With r2SCAN on r2SCAN+rVV10 geometries, we obtain for the reaction La-O + H2 → La-H + H-O of one molecule with one La-O bond in a-La$_{2}$Si$_{2}$O$_{7}$ (at one 2.36 Å bond selected for low transition-state and product energies, attacked La coordinated by 7 O, leaving O by 3 La, La–O–La angles of 109° and 110° to the breaking bond) (remark: barely checked against measurements; a learned potential made the glass; probably about 0.2 eV too low, to judge by coupled cluster on molecules; the search is unsure in glasses with a metal; the attacked bond doesn't fully break) a transition-state energy relative to the gas-phase molecule and pristine glass of 0.47 eV.

Calculations on an In atom (bonded to 5 O; 3.64 Å from the defect) at an O vacancy holding one H (charge +1; as H on metal; the missing O was bonded to 1 Ga and 3 Zn; nearest metals Zn at 1.8 Å, Zn at 1.8 Å, Zn at 2.7 Å, Zn at 2.9 Å and Ga at 2.9 Å) in amorphous In-Ga-Zn-O (In:Ga:Zn = 1:3:6) with r²SCAN (remark: not checked against measurements; a learned potential made the glass; includes a lasting rearrangement of the glass; without the cell's charged background, about 0.2 eV higher per unit of positive charge; with the core hole its sign may differ) yield an initial-state indium 1s core-electron binding energy minus its mean value in the film without defects of 0.24 eV and a defect-induced initial-state shift in the In 1s binding energy of the same atom of -0.14 eV.